DFT results

With transition-state theory on optB88-vdW//r2SCAN+rVV10, we obtain for CF3COOH adsorbed on methylated amorphous SiO2 (a model of SiOCH), with 2.8 Si-CH3 and 1.4 OH per nm² (1.45 nm² cell) (remark: not checked against measurements; one patch of a glass that a learned potential made; the slab may have a lower form) a Arrhenius activation energy of molecular desorption (250 °C) of 0.79 eV, a log10 of the rate constant of molecular desorption in s⁻¹ (150 °C) of 8.2, a log10 of the rate constant of molecular desorption in s⁻¹ (250 °C) of 10.0, a log10 of the rate constant of molecular desorption in s⁻¹ (350 °C) of 11.2 and a log10 of the rate constant of molecular desorption in s⁻¹ (450 °C) of 12.0.